Q: What does r2SCAN give for rhombohedral GaRh2Y (No. 166)?
A: The reflectance (450 nm) is 57 %, the reflectance (550 nm) is 62 %, the reflectance (633 nm) is 61 % and the reflectance (650 nm) is 60 %.

Task: estimate the r2SCAN result for tetragonal BiLa2Pt4Sn3 (No. 115).
Answer: reflectance (450 nm) 39 %, reflectance (550 nm) 51 %, reflectance (633 nm) 53 % and reflectance (650 nm) 55 %

Task: estimate the r2SCAN result for Sr2CuIO6 (I4/m).
Answer: reflectance (450 nm) 5 %, reflectance (550 nm) 21 %, reflectance (633 nm) 25 % and reflectance (650 nm) 26 %

Q: What does r2SCAN+U give for cubic NiO12Sb3Sr4 (No. 229)?
A: The reflectance (450 nm) is 7 %, the reflectance (550 nm) is 7 %, the reflectance (633 nm) is 8 % and the reflectance (650 nm) is 8 %.